Calculated properties

| Compound | Space group | Theory | n(Tl 6p) per atom summed over filled states | n(Cl 3p) per atom summed over filled states | Chlorine 3p band centre (filled states only, valence band top at zero) [eV] |
|---|---|---|---|---|---|
| Cs2KTlCl4 | P2/m | r²SCAN+rVV10 | 0.8 | 5.7 | -1.40 |